Mn<sub>2</sub>HgSi in P4/mmm, tetragonal was studied in PET-OMat-S (machine-learned potential), where its lowest Γ-point phonon frequency excluding acoustic modes (imaginary reported as negative) equals 75.44 cm^-1.

Pt<sub>5</sub>InP in P4/mmm, tetragonal (-1% biaxial strain in the (110) plane) was studied in PET-MAD-S 1.6 (machine-learned potential), where its E(ε) − E(0) equals 3.588 meV/atom and its mean biaxial stress (tension positive) equals -3.595 GPa.

Ca2BrI3 in P3m1 was studied in BLYP+D3, where its volume equals 39 Å³ per atom.

Within DFT-PBE, Mg<sub>2</sub>Cd<sub>3</sub>STe<sub>4</sub> in Cm, monoclinic (remark: doubtful) is found to have a hole conductivity effective mass (directional harmonic mean) of 0.285 m₀.

LuPdZnAl in F-43m, cubic was studied in PW91 (remark: without LO-TO splitting), where its highest optical phonon frequency at Γ equals 217 cm^-1.

GeTa<sub>4</sub>C<sub>4</sub>Sn in Imm2, orthorhombic was studied in DFT-PBEsol, where its formation energy from the elements equals 0.4 eV atom⁻¹.

Nb<sub>3</sub>V<sub>3</sub>GaGe in R3, rhombohedral was studied in PET-OMAD-S (machine-learned potential), where its Hill-averaged shear modulus G<sub>H</sub> equals 56.30 GPa, its Young's modulus E in the Hill approximation equals 150.9 GPa, its c<sub>11</sub> equals 229.2 GPa, its c<sub>12</sub> equals 121.0 GPa, its c<sub>13</sub> equals 123.5 GPa and its c<sub>33</sub> equals 222.3 GPa.

AlBN<sub>2</sub> in Pmc2<sub>1</sub>, orthorhombic (+1% uniaxial strain along [100]) was studied in DFT-PBEsol, where its theoretical smallest valence-to-conduction band gap at the same k-point equals 4.474 eV.

Within rev-vdW-DF2, HfPtS<sub>4</sub> in P3m1, trigonal is found to have a formation energy from the elements of -1.1 eV atom⁻¹.

Within DFT-PBE, Ba<sub>2</sub>TiVO<sub>6</sub> in P4/mmm, tetragonal is found to have a DOS within ~0.2 eV of E<sub>F</sub> of 0.244 states/eV per atom, a spin polarization near the Fermi level of 81.50 % and a largest local magnetic moment (spin contribution) of 0.866 μ_B.

TaRuO<sub>4</sub> in P2<sub>1</sub>/c, monoclinic was studied in DFT-PBE, where its largest local magnetic moment (spin contribution) equals 0.683 μ_B.

Within GFN1-xTB (tight binding), Al<sub>3</sub>P<sub>2</sub>As in Pmm2, orthorhombic is found to have a lowest Γ-point phonon frequency excluding acoustic modes (imaginary reported as negative) of 63.33 cm^-1.

LiPt<sub>4</sub>Au<sub>2</sub>Cd in Pmmm, orthorhombic was studied in DFT-r2SCAN, where its theoretical E<sub>g</sub> equals 0.0 eV.

cobalt monoaluminide in C2/m, monoclinic (+2% biaxial strain in the (010) plane, other dimensions held) was studied in DFT-PBE, where its DOS within ~0.2 eV of E<sub>F</sub> equals 0.713 states/eV per atom, its spin polarization near the Fermi level equals -30.69 %, its largest local magnetic moment (spin contribution) equals 0.611 μ_B, its E(ε) − E(0) equals 10.43 meV/atom and its mean biaxial stress (tension positive) equals 6.740 GPa.

lanthanum orthotantalate in P-4m2, tetragonal was studied in DFT-PBE (remark: doubtful), where its hole conductivity effective mass (directional harmonic mean) equals 6.258 m₀.

AgAu<sub>3</sub>O<sub>2</sub> in R-3m, rhombohedral (+1.5% biaxial strain in the (0001) plane, other dimensions held) was studied in HSE06@PBE, where its theoretical smallest valence-to-conduction band gap at the same k-point equals 1.967 eV.

θ-tantalum(III) nitride (-1.2% biaxial strain in the (0001) plane) was studied in WC+SOC, where its theoretical E<sub>g</sub> equals 0.0 eV. Experiment gives unstrained TaN (ε, hexagonal, P-62m) a band gap of 0 eV (a metal, no gap).

NiBN<sub>2</sub> in P-6m2, hexagonal was studied in rev-vdW-DF2 (remark: doubtful), where its lattice parameter c equals 6.459 Å.

A sheet of In2TeSe was studied in DFT-r2SCAN (remark: without LO-TO splitting), where its highest optical phonon frequency at Γ equals 212 cm^-1.

AgGaSeTe in Cm, monoclinic (-2.4% uniaxial strain along [001]) was studied in DFT-r2SCAN, where its volume equals 23 Å³ per atom.

Ga<sub>2</sub>H<sub>3</sub>P<sub>3</sub>O<sub>9</sub> in P6<sub>3</sub>/m, hexagonal (on the lattice of Sc2H3P3O9) was studied in DFT-PBE, where its mean nearest-neighbour (NN) spacing equals 1.546 Å and its average nearest-neighbor distance at the 6-coordinate Ga site equals 2.046 Å.

Gd2AlGe2 in C2/c was studied in PBE+U, where its formation energy from the elements equals -0.7 eV atom⁻¹.

SnGeTe2 in P4/mmm was studied in DFT-PBEsol, where its unit-cell parameter a equals 4.318 Å, its lattice parameter c equals 6.122 Å, its density equals 6.496 g/cc, its mean nearest-neighbour (NN) spacing equals 3.053 Å, its minimum first-shell coordination distance d<sub>min</sub> of Sn equals 3.053 Å and its longest Sn bond length in the first coordination shell equals 3.061 Å.

Within DFT-PBE, Ta<sub>5</sub>TiC<sub>6</sub> in C2/m, monoclinic (-2.4% biaxial strain in the (001) plane) is found to have a DOS within ~0.4 eV of E<sub>F</sub> of 0.298 states/eV per atom.